Pr5Ni6In11(010) slab (Cmmm), outermost layer In, subsurface 2 Pr / DFT-r2SCAN / work function: 3.4 eV
majindeite (Mg2Mo3O8), (10-10)-oriented surface, outermost layer half a plane of O, subsurface O, from the bulk band edges / r2SCAN+U / conduction band minimum below the vacuum level: 4.3 eV
MgPd2Cu(100) slab (Fm-3m), outermost layer half a plane of Pd, subsurface MgCu / DFT-r2SCAN / work function: 4.0 eV
wurtzite ZnS (P63mc), S on the Zn site / r2SCAN with HSE06 band edges / (2+/+) charge transition level above the VBM: 0.21 eV / (2+/+) charge transition level below the CBM: 3.22 eV / (+/0) charge transition level above the VBM: 0.65 eV / (+/0) charge transition level below the CBM: 2.79 eV / (0/−) charge transition level above the VBM: 1.95 eV / (0/−) charge transition level below the CBM: 1.48 eV
C12H10O2PbS2(101) slab (P21/c), outermost layer H, subsurface half a plane of H4C2O2, 2 C and H, from the bulk band edges / DFT-HSE06 / E_vac − E_VBM: 5.4 eV
Ba2Y(CO3)2F3 (Pbcn), O on the F site, 8d: 0.09, 0.15, 0.58 / r2SCAN with HSE06 band edges (remark: further charges may be stable) / (0/−) charge transition level above the VBM: 2.11 eV / (0/−) charge transition level below the CBM: 5.26 eV
LaCoIn5(100) slab (P4/mmm), outermost layer half a plane of In, subsurface LaCoIn2 / DFT-r2SCAN / γ_surf: 0.9 J/m2
Ba2LaSbO6 (R-3), Mg dopant on a La site / r2SCAN with HSE06 band edges / (0/−) charge transition level above the VBM: 1.06 eV / (0/−) charge transition level below the CBM: 4.79 eV